MnGeS4 in C2/m / r2SCAN+rVV10 / volume 19.1 Å³ per atom
La2CuGaSe5 in Cmc21, Se vacancy, site 4a at 0 0.31 0.34 / r2SCAN+rVV10 with HSE06 band edges / zero phonon line (electron capture at charge +1) 0.83 eV / relaxation energy (electron capture at charge +1) 0.69 eV / mean phonon energy (electron capture at charge +1) 16 meV / lower bound on the Huang Rhys factor (electron capture at charge +1) 43.9 / classical barrier to nonradiative capture (electron capture at charge +1) 0.01 eV
Mg6SeS5 in C2/m, Al on Mg's site, site 8j at 0.24 0.33 0.75 / r2SCAN with HSE06 band edges / unpaired electrons (charge +1) 0.00 / unpaired electrons (charge 0) 1 / unpaired electrons (charge -1) 0.00
calcium copper oxide Ca₃Cu₂O₅ in #71, (001) facet, O termination above Ca / DFT-r2SCAN / moment within spheres of topmost atoms (Cu) 0.46 μB
InGa7O12 in P-1, F on O's site, site 2i at 0.06 0.27 0.04 / r2SCAN with HSE06 band edges / transition level above valence band (+1/0) 3.90 eV / transition level below conduction band (+1/0) 0.03 eV
BaMgTe2O7 in Ama2, (010) surface, ending in Ba over 2 O / DFT-r2SCAN / tensile surface stress averaged over directions -0.8 N/m
CrGeTe3 in R-3, neutral Ge vacancy, Ge-rich / r2SCAN+rVV10 / formation energy 1.48 eV
Mn3CoAl4 in P4/mmm, Al and Mn on each other's sites, charge: 0 / DFT-r2SCAN / energy to exchange two nearby atoms 1.00 eV
scandium zirconium nitride Sc₅Zr₄N₁₀ in #12, (001) facet, half a layer of N termination above ZrN / DFT-r2SCAN / tensile surface stress averaged over directions -0.6 N/m
CuC₅N₂H₅I in #2, (110) facet, I termination above H / r2SCAN+rVV10 / surface energy 0.16 J/m²
cesium gallium selenide CsGaSe₃ in #14, fluorine replacing selenium, site 4e at 0.5 0.67 0.69 / DFT-HSE06 / transition level above valence band (+1/-1) 1.31 eV / transition level below conduction band (+1/-1) 1.42 eV
alpha-GaN, gallium on the nitrogen site / r2SCAN with HSE06 band edges (remark: further charges may be stable) / emission width at 300 K (electron capture at charge +2) 0.58 eV
4H-SiC, complex formed by interstitial oxygen and a silicon vacancy defect / DFT-HSE06 (remark: v_Si–O_i(0) can rearrange into a lower defect; v_Si–O_i can rearrange into a lower defect; v_Si can rearrange into a lower defect) / binding energy (positive if they attract) (Fermi level at mid-gap) 3.07 eV / binding energy (positive if they attract) (between neutral defects) 3.35 eV
calcium selenide Ca₄Se₃ in #166 / r2SCAN+rVV10 / layer strain when freed -0.7 % / layer spacing in the crystal 13.53 Å / shortest contact between layers 3.99 Å
y-Y₂Si₂O₇, neutral oxygen vacancy defect, site 2e at 0.99 0.25 0.34, O-rich / DFT-r2SCAN / formation energy 5.92 eV
cobalt gallium fluoride CoGa₂F₉ in #12, (100) facet, half a layer of F termination above Ga / r2SCAN+U / outer atoms move out from slab middle (F) 0.50 Å